Simulation summary

NiAl (Pm-3m), kink in the step along [1-11] on the (110) surface, unreconstructed, from the vicinal (6 5 -2) surface with kinks 8.3 Å apart and terraces 7.7 Å wide, the sort of kink that has 0.5 more Al atoms than the crystal and its terraces would have, for the Ni atom with 11 neighbours within 2.98 Å by GGA-PBEsol => outward displacement from the bulk position normal to the vicinal surface 0.00 Å, mean bond strain with respect to the bulk crystal -0.3 %, occupied d-band center relative to the Fermi level -2.18 eV
H diffusion toward the bulk at the Mo/Si-terminated (110) face of MoSi2 in its tetragonal form, hydrogen at 1.9 atoms per nm², moving from its lowest energy minimum at depths up to 2.15 Å to its lowest at depths of 2.15 to 4.3 Å by rev-vdW-DF2 (remark: not checked against measurements) => ZPE-uncorrected overall barrier 0.58 eV, zero-point energy correction to the barrier 0 eV, attempt frequency ν0 (T = 300 °C) 8.7e+12 s⁻¹
cyclo[CCHCHCHCH] adsorbed on Sc/Si-terminated ScSi(010) (axes c < a < b) by RPBE//rev-vdW-DF2 (remark: the same calculation in rev-vdW-DF2 missed its lab check) => formation energy relative to CH4(g) and H2(g) 6.09 eV
amorphous phase of In-Ga-Zn-O with 2:3:1 cation stoichiometry, Ga atom (bonded to 4 O at 1.84 to 1.91 Å), pristine structure from quench run 4 by LAK on r²SCAN geometries (remark: such values missed their lab check; a learned potential made the glass) => ⁷¹Ga quadrupolar coupling constant C_Q 12.3 MHz
amorphous In-Ga-Zn oxide (In:Ga:Zn = 1:3:6), O atom (bonded to 1 In, 1 Ga and 2 Zn at 1.89 to 2.36 Å), defect-free, quenched sample 6 by LAK on r²SCAN geometries (remark: such values missed their lab check; a learned potential made the glass) => ¹⁷O quadrupole coupling constant (C_Q) 3.14 MHz
an O vacancy near the interface of amorphous ZrO2 on amorphous Al2O3, 2.0 Å into the amorphous ZrO2 from interface 1, at a site bonded to 3 Zr, Fermi level at the VBM of amorphous ZrO2, against O2 molecules by HISS (remark: one site in one model; a nearby site is lower; a lower state of another sort isn't counted; not checked against measurements) => formation energy, charge state +1 1.94 eV
polar o-ZrO2 with 6.25% of the cations replaced by In and 1.56% of the O sites left vacant as compensation, (001) film, equibiaxial strain 0%, one SQS realization (Zr30In2O63), lowest unconstrained path found for polarization switching in 32 f.u. by r²SCAN+rVV10 (remark: not checked against measurements; its saddle is one of uniform reversal) => polarization switching barrier 30.7 meV per formula unit
quartz (silicon(IV) oxide) (P3221), complex formed by silicon-site carbon and silicon-site zirconium (C_Si–Zr_Si), charge -1, spin 1/2, about C1 symmetry, nucleus: O with 1 C at 1.31 Å and 1 Zr at 2.00 Å, 1.31 Å from the atom with the most spin by HSE (remark: a lower, rearranged state exists) => principal component of A(¹⁷O) with the smallest absolute value -53.8 MHz, intermediate-magnitude principal value of the ¹⁷O hyperfine tensor -54.2 MHz, oxygen-17 hyperfine interaction tensor eigenvalue farthest from zero -104 MHz, core contribution to the ¹⁷O Fermi contact term 10.8 MHz
polar orthorhombic (Pca21) HfO2 with Mg on 3.12% of the cation sites and Nb on 6.25% of the cation sites, stress-free, one quasi-random Hf29Nb2MgO64 cell by LDA => average clamped static dielectric constant 22.0, long-axis (a) static dielectric constant, strain-clamped 19.8, ε22^S (static) 24.5, εcc(0) at fixed strain, c being the polar axis 21.7
acid-hydrolytic Ge-H bond rupture in the GeH2(SiH3)-H cluster of SiGe with H3O⁺ in water, adduct-free direct pathway, 1 M etchant, 3 added explicit waters by r²SCAN-D4/SMD//B3LYP-D4 (remark: this method missed its lab check) => G_rel of the reactant complex (RC) at 25 °C, with the infinitely separated reactants set to zero 33.8 kJ mol⁻¹, free energy barrier measured from the isolated reactants at 25 °C for forming Ge–O and breaking Ge–H with 2 H transfers 135.5 kJ mol⁻¹, free energy of the product complex with respect to the isolated reactants at 25 °C 28.1 kJ mol⁻¹
formation of IrH(Me-amd)(CH3O)(CO) from Ir(Me-amd)(CO) and CH3OH by gas-phase oxidative addition, Me-amd: N,N'-dimethylacetamidinate by ωB97X-D3(BJ) => molar activation entropy from infinitely separated reactants along the singlet reaction path at 1 bar and 298 K -179.6 J/(mol K), ZPVE term in the enthalpy barrier for the singlet channel with respect to infinitely separated reactants -6.1 kJ mol⁻¹
ZrSiO4 (I41/amd), Y on Zr's site next to interstitial H, charge 0, atom: O with 1 H at 0.99 Å, 1 Si at 1.70 Å, 1 Zr at 2.33 Å and 1 Y at 2.52 Å, 1.0 Å from the defect by r²SCAN ΔSCF (remark: such values missed their lab check) => O 1s BE shift vs. pristine crystal 2.43 eV, initial-state component of the oxygen 1s XPS chemical shift, referenced to the defect-free host 1.81 eV, final-state contribution to the O 1s core-level shift relative to the perfect crystal 0.62 eV
oxygen vacancy with an added hydrogen atom near the interface of Al2O3 deposited on GaN(0001), 4.8 Å from the Ga-face GaN (0001) interface (interface 1) into the amorphous Al2O3 by HISS (remark: one site in one model; the passivant doesn't stay bonded at the defect; includes a wider rearrangement of the stack; the same calculation in HSE06 missed its lab check) => E(+3/+1) − EV, with EV of GaN 2.63 eV
decomposition of Ti(CH3)* into Ti(CH2)* and H* over Si/Ti-terminated TiSi2(131) in the C54 phase (lattice constants ordered a < b < c) by harmonic transition-state theory on RPBE//rev-vdW-DF2 => decadic logarithm of the forward rate coefficient in s⁻¹ at 200 °C 1.9, decadic logarithm of the forward rate coefficient in s⁻¹ at 300 °C 3.7, decadic logarithm of the forward rate coefficient in s⁻¹ at 400 °C 5.0, log10(k_rev/s⁻¹) at 300 °C, per site at unit coverages 10.3
germanium (Ge) (Fd-3m), ordered Sn-for-Ge substitution (1 per 8 Ge sites), Ge7Sn (P-43m), uncharged cell, pure shear stress on (111) along [11-2], other stresses zero by RPBE (remark: not checked against measurements; earlier instabilities weren't tested) => ideal shear strength (first maximum of the true stress) 4.16 GPa, engineering shear strain at peak shear stress 24.5 %, relative change in ideal shear strength τ_max vs. the pure host -15.6 %
SiHCl3* → SiHCl2* + Cl* over Si-terminated tetragonal WSi2(112) in the presence of 9.6 CO per nm², slab area 1.24 × 10⁻¹⁴ cm² per cell by RPBE//rev-vdW-DF2 (remark: the surface itself rearranges; the layer rearranges into a lower form than its reference; the layer has a lower arrangement that the search missed; counts from the reactant's rearranged layer; the top may be too high, as its layer is in a higher form than the reactant's; the search may have missed a lower arrangement of the layer; may include a further rebuilding of the surface; the layer is metastable; the reactant is unbound in this method, so this means little) => activation energy (Ea) relative to the adsorbed reactant state 2.01 eV